First-principles data

formula  symmetry  functional  result
LiAgB2H8  P3m1  GW (G0W0@PBE)  theoretical minimum direct energy gap 5.500 eV
CuAg  Pm-3m  optB88-vdW  ΔH_f 0.12 eV/atom